Task: estimate the r²SCAN result for MnSrAsF [P4/nmm].
Answer: first-neighbor distance r(Sr–F) 2.48 Å and first-neighbor distance r(Mn–As) 2.55 Å

Q: What does r²SCAN+rVV10 give for Tl2ErYSe4 [P2/m]?
A: The average electron effective mass is 0.93 m₀.